{"formula": "Sc3Zr", "sg": "Pm-3m", "xc": "rev-vdW-DF2", "DOS near E_F (about ±0.2 eV) [states/eV per atom]": 1.502}
{"formula": "ordered Al0.75In0.25N", "sg": "P-43m", "xc": "r2SCAN", "mass density [g/cc]": 4.518, "average distance from each atom to its closest neighbor [Å]": 1.938, "a [Å]": 4.523, "average distance from Al to its 4 nearest neighbors [Å]": 1.913, "average distance from In to its 4 nearest neighbors [Å]": 2.110}
{"formula": "HfSn4S6Se4", "sg": "P3m1", "case": "+1.5% biaxial strain in the (0001) plane", "xc": "PET-OMat-S+D3(BJ) (machine-learned potential)", "total energy per atom referenced to zero strain [meV/atom]": 4.376, "half-trace of the in-plane stress tensor (compression negative) [GPa]": 1.906}
{"formula": "BaCd3S4", "sg": "P4/mmm", "case": "P = 2 GPa", "xc": "HSE06", "a [Å]": 4.113, "unit-cell parameter c [Å]": 10.95, "mass density [g/cc]": 5.405, "average distance from each atom to its closest neighbor [Å]": 2.638, "average Cd-site bond length (6 nearest neighbors) [Å]": 2.826}
{"formula": "NbTiMo2", "sg": "Imm2", "xc": "PET-OMAD-S (machine-learned potential)", "bulk modulus [GPa]": 183}
{"formula": "HfTiS2Se2", "sg": "C2/m", "xc": "rVV10", "volume [A^3/atom]": 22.7}
{"formula": "hcp cobalt metal", "xc": "rMS-RPBEl", "remark": "doubtful", "average band velocity magnitude at E_F [10⁵ m/s]": 3.538}
{"formula": "CdSb2", "sg": "Pna21", "xc": "PET-OMat-S (machine-learned potential)", "bulk modulus [GPa]": 30}
{"formula": "Zr6InGa", "sg": "Pm-3", "xc": "r2SCAN", "electron-phonon resistivity at 300 K [μΩ·cm]": 59.0}
{"formula": "YSc4AlN6", "sg": "Pmmm", "xc": "r2SCAN", "theoretical smallest direct gap [eV]": 0.574}
{"formula": "ordered SrMgAuSi1.5Ge0.5", "sg": "C2", "xc": "HSE06", "theoretical band gap E_g [eV]": 0.00}
{"formula": "bct elemental silicon", "sg": "I4/mmm", "case": "uniaxially strained by -0.75% along [001]", "xc": "WC", "total energy per atom referenced to zero strain [meV/atom]": 0.616, "uniaxial stress (+ tensile, − compressive) [GPa]": -1.236}